Computed values

1. GaIn6As3Sb4 [Cm, monoclinic], at 4 GPa: SOGGA (remark: without LO-TO splitting) top zone-centre optical mode 260 cm-1